First-principles data

Compound  Symmetry  Case  Functional  Remark  Result
a-InGaZnO (In:Ga:Zn = 3:2:1)  -  In atom (bonded to 6 O at 2.07 to 2.46 Å), defect-free, quenched sample 3  r2SCAN with semicore states  such values missed their lab check, which had only other elements; a learned potential made the glass  ¹¹⁵In nuclear quadrupole coupling constant (C_Q) 308 MHz
sapphire (alumina)  -  C incorporated on the O sublattice paired with Y incorporated on the Al sublattice (C(O)–Y(Al)), charge +3, C1 symmetry, local vibrational mode: the 2nd highest of 2, mainly a stretch of O-C  DFT-r2SCAN  its lab check passed, but had no case like this  harmonic isotope shift ν(¹³C) − ν(¹²C) for substitution of the defect C atom -19.6 cm^-1; ¹⁶O → ¹⁸O isotope shift of the harmonic frequency for an O atom 1.44 Å from the defect C atom -11.0 cm^-1
gas-phase protolysis Co(EtCp)2 + HCl → Co(EtCp)Cl + EtCpH  -  EtCpH: 1-ethylcyclopentadiene  transition-state theory with Eckart tunneling on ωB97M-V//ωB97X-D3(BJ)  this method missed its lab check on rates; part of the path wasn't followed, so the barrier may be higher; needs a change of spin, so may be far slower  log10(k∞/k_coll) at 100 °C, quartet path -10.9; log10(k∞/k_coll) at 200 °C, quartet path -9.3; log10(k∞/k_coll) at 300 °C, quartet path -8.3; log10(k∞/k_coll) at 400 °C, quartet path -7.6
aqueous conversion of [Ge(C4H4O5)(OH)3]⁻ (trigonal bipyramidal, singlet, ligand bound by 1 alcohol O and 1 carboxyl O, protonated at carboxyl O) to [Ge(C4H3O5)(OH)2(H2O)]⁻ (octahedral, singlet, ligand bound by 1 alcohol O and 2 carboxyl O)  -  balanced by liquid water; ligand, in any protonation state: L-malate  LC-ωPBE-D3(BJ)/SMD//B3LYP-D4 with no outer waters  not checked against measurements  standard Gibbs energy change at 25 °C 14.5 kJ/mol
baddeleyite-type hafnium oxide  -  C incorporated on the O sublattice paired with Ti incorporated on the Hf sublattice (C(O)–Ti(Hf)), charge -1, spin 1/2, on the O site with 4 Hf at a mean 2.20 Å, about C1 symmetry, nucleus: C with 1 Ti at 1.98 Å and 3 Hf at 2.25 to 2.34 Å, part of the defect and with the most spin  DFT-HSE06  this charge is never the stable one  isotropic ¹³C hyperfine coupling constant 34.4 MHz; b(¹³C) (where A∥ = a + 2b) 56.9 MHz; site spin magnetisation (Voronoi-cell integration) 0.709 electrons; s-projected spin magnetization within the atom's PAW sphere 0.017 electrons; spin-up minus spin-down p occupation in the atom's PAW sphere 0.344 electrons
substrate-free GeO2 film (tetragonal rutile, P42/mnm) with (110) orientation and 6 layers of cations  -  2×1 cell, bare, doped with 2 Sc for Ge and 1 O vacancy per 36 Å² cell, dopants in the middle layers  r2SCAN+rVV10  not checked against measurements; the k-mesh can miss a band edge  surface ionization potential on the side where the vacuum level lies higher 8.13 eV; ionisation energy I measured to the lower of the slab's two vacuum levels 7.41 eV; depth of the conduction band minimum below the higher of the two surface vacuum levels 6.84 eV; electron affinity (E_vac − EC), lower-E_vac surface 6.13 eV; calculated bandgap energy (counting any surface states) 1.3 eV
carbon  Fd-3m, #227  Al on a lattice site paired with a H interstitial defect (Al(C)–H(i)), net spin 0 μB at charge 0 and 1 μB at charge -1  DFT-r2SCAN  the pair isn't bound at some charges; one vibration describes it poorly; such barriers missed their lab check, and real ones can be far lower  classical thermal barrier for electron capture from the 1D configuration-coordinate model, starting charge state 0 1.48 eV
wurtzite gallium nitride  P63mc, #186  F incorporated on the N sublattice paired with Ge incorporated on the Ga sublattice (F(N)–Ge(Ga)), charge +1, Cs symmetry  HSE06 at r2SCAN's lattice  -  interatomic distance d_F–Ga from the defect F, averaged over 3 adjacent Ga atoms 2.036 Å
α-germanium  -  vacancy paired with a F interstitial defect (Vac(Ge)–F(i)), at the measured lattice, charge -1, spin 1, about Cs symmetry, nucleus: Ge with 3 Ge at 2.45 to 2.50 Å and 1 F at 2.74 Å, with the most spin, mean of 2 alike  DFT-HSE06  the ground state is unsure; probably depends on the cell's size; the isotropic part lacks core polarization  isotropic ⁷³Ge hyperfine constant -120 MHz; b(⁷³Ge) (hyperfine tensor with A∥ = a + 2b) -7.37 MHz
TaI5* → TaI4* + I* on H-precovered, Si-terminated TaSi2(10-12) (13.8 H/nm²)  -  1.53 nm² cell  rev-vdW-DF2  this method missed its lab check on clean surfaces' barriers; the surface itself rearranges; the layer rearranges into a higher form than its reference, and a lower one may exist; the clean surface was searched harder than the layer; it binds differently on the clean surface; the clean surface's value is doubtful  TS energy shift, covered minus clean surface, gas-referenced 2.27 eV
bare ZrN(100)  -  ordered monolayer of the thiol C8H18S (R-SH → RS* + ½ H2, R = octyl), 3.82 molecules per nm², 2 per cell  optB88-vdW on rev-vdW-DF2 geometries  this kind of calculation missed its lab check; such changes were mostly too negative; noisy by about 0.05 eV  ΔWF upon coating 0.99 eV
V at the Σ9 (114)[1-10] symmetric tilt grain boundary in bcc Mo  -  substituting for Mo 2.9 Å from the boundary plane, one solute atom per 0.84 nm²  DFT-r2SCAN  this method missed its lab check  E_seg relative to a substitutional site in bulk Mo (negative if bound) 0.07 eV
zirconium diboride  P6/mmm, #191  Cl interstitial defect (Cl(i)), most stable site, Cl next to 2 B, Cl taken from HCl with release of H2  DFT-r2SCAN  not checked against measurements  E_sol (no ZPE) 12.00 eV; ZPE-corrected solution energy 12.04 eV
WBr5 adsorbed on (112)-oriented, Si-terminated tetragonal WSi2 after prior adsorption of 5.6 Br atoms/nm²  -  1.24 nm² cell  RPBE//rev-vdW-DF2  the same calculation in rev-vdW-DF2 missed its lab check on clean surfaces; the surface itself rearranges; the layer rearranges into a higher form than its reference, and a lower one may exist; the layer has a lower arrangement that the search missed  energy of adsorption (negative = exothermic) 1.25 eV
wurtzite-phase Al0.86B0.14N(0001) layer between two rhodium (111) contacts held at the same potential  -  8 cation planes thick, ordered alloy with zigzag chains of the rarer cation, fcc Rh strained to fit the film, abrupt single-domain model  HSE06 band edges on the r2SCAN+rVV10 line-up  this method missed its lab check  electron Schottky barrier height with polarization pointing away from the interface 3.85 eV; φBn at the interface where P points from the film into the electrode 2.94 eV; hole barrier height for polarization directed away from the interface 1.97 eV; p-type SBH (polarization into the interface) 2.88 eV
zinc-blende indium phosphide  F-43m, #216  Cr incorporated on the In sublattice (Cr(In)), net spin 2 μB at charge +1 and 3 μB at charge 0  DD-r2SCAN  may be a broken-symmetry spin state; such values missed their lab check  luminescence band width at 0 K for capture of an electron by the defect with charge +1 0.15 eV